{"compound": "C substituting for Si at the (113) twin boundary in C54 TiSi₂", "system": "1.4 solute atoms nm⁻², cell setting with a shortest and c longest", "method": "PBEsol", "remark": "not checked against measurements", "segregation energy at the most favourable site relative to the corresponding bulk TiSi₂ site, negative if bound [eV]": -1.90}